Calculated properties

With DFT (r2SCAN), we obtain for Tl4CdU3O12 [Im-3m] an electrons per atom (filled shells, Tl 6s) of 1.8, a band centre from the valence band top (filled shells, Tl 6s) of -2.73 eV, an electrons per atom (filled shells, Tl 6p) of 0.5, a band centre from the valence band top (filled shells, Tl 6p) of -2.98 eV, an electrons per atom (filled shells, Cd 4d) of 9.9 and a band centre from the valence band top (filled shells, Cd 4d) of -6.95 eV.

Calculations on Co₄CeB₄ [P4₂/nmc] with DFT (r2SCAN) yield an electrons per atom (filled shells, B 2p) of 2.5 and a band centre from the Fermi level (filled shells, B 2p) of -4.38 eV.

Calculations on Heusler AlTaRu₂ [Fm-3m] with DFT (r2SCAN) yield an electrons per atom (filled shells, Ru 4d) of 7.4, a band centre from the Fermi level (filled shells, Ru 4d) of -3.12 eV, an electrons per atom (filled shells, Ta 5d) of 3.7, a band centre from the Fermi level (filled shells, Ta 5d) of -3.67 eV, an electrons per atom (filled shells, Al 3p) of 2.2 and a band centre from the Fermi level (filled shells, Al 3p) of -4.00 eV.

With DFT (r2SCAN), we obtain for SnAg₂Y₂ [P4/mbm] an electrons per atom (filled shells, Y 4d) of 2.1, a band centre from the Fermi level (filled shells, Y 4d) of -2.15 eV, an electrons per atom (filled shells, Ag 4d) of 9.7, a band centre from the Fermi level (filled shells, Ag 4d) of -5.53 eV, an electrons per atom (filled shells, Sn 5s) of 1.5 and a band centre from the Fermi level (filled shells, Sn 5s) of -7.54 eV.

With DFT (r2SCAN), we obtain for LaCuAs [P63/mmc] an electrons per atom (filled shells, As 4s) of 1.5, a band centre from the Fermi level (filled shells, As 4s) of -11.50 eV, an electrons per atom (filled shells, As 4p) of 3.9 and a band centre from the Fermi level (filled shells, As 4p) of -3.45 eV.

With DFT (r2SCAN), we obtain for GdY2SbO7 [Cmcm] an electrons per atom (filled shells, Sb 5s) of 0.7, a band centre from the valence band top (filled shells, Sb 5s) of -7.86 eV, an electrons per atom (filled shells, Sb 5p) of 1.1, a band centre from the valence band top (filled shells, Sb 5p) of -4.60 eV, an electrons per atom (filled shells, O 2p) of 5.0 and a band centre from the valence band top (filled shells, O 2p) of -2.06 eV.

With DFT (r2SCAN), we obtain for InTi₂C [R-3m] an electrons per atom (filled shells, Ti 3d) of 2.8, a band centre from the Fermi level (filled shells, Ti 3d) of -2.33 eV, an electrons per atom (filled shells, In 5s) of 1.2, a band centre from the Fermi level (filled shells, In 5s) of -5.58 eV, an electrons per atom (filled shells, In 5p) of 2.4 and a band centre from the Fermi level (filled shells, In 5p) of -2.91 eV.

With r²SCAN+rVV10, we obtain for RaKPS₄ [Pnma] an electrons per atom (filled shells, K 3p) of 6.0, a band centre from the valence band top (filled shells, K 3p) of -13.32 eV, an electrons per atom (filled shells, P 3p) of 2.8, an electrons per atom (filled shells, S 3p) of 4.9 and a band centre from the valence band top (filled shells, S 3p) of -1.99 eV.